Computed values

DFT (LDA) predicts that the (110) surface of SrMg (Pm-3m) (8.9 Å film) (remark: doubtful: it includes the strain energy of another functional's geometry) has a surface energy of 0.57 J/m².

Stillinger-Weber (force field) predicts that Hg4S2TeSe (Pm) has a bulk modulus of 56 GPa.

DFT-PBEsol gives the (10-10) surface of hcp Cu (P63/mmc) (13.1 Å film) a mean distance to the nearest neighbour of 2.493 Å, a distance between the film's outermost nuclei of 11.47 Å and a shortest distance between two atoms of 2.456 Å.

PBE+D3(BJ) gives In2GaP2Sb (P3m1) a calculated gap between filled and empty levels of 0.000 eV.

DFT-PBEsol gives the neutral germanium vacancy (V(Ge)) (site 3 of 3) in Nb2Mo2Ge3Si5 (Amm2) (36 atoms/cell) a density of states within about 0.4 eV of the Fermi level of 0.395 states/eV per atom.

r2SCAN+D3(BJ) gives silicon-site aluminum (Al(Si)) (site 1 of 2) in 4H-SiC (1/16 substitution) (remark: doubtful: it includes the strain energy of another functional's geometry) a substitution energy of 1.77 eV.

PBE+D3(BJ) gives an isolated sheet of Ga2TeSe (P63mc) (2 layers thick) a cleavage energy of 0.32 J/m².

PBE+D2 gives the (10-11) surface plane of Ti3O2 (R-3c) (8.4-Å-thick slab) a work function of 2.89 eV.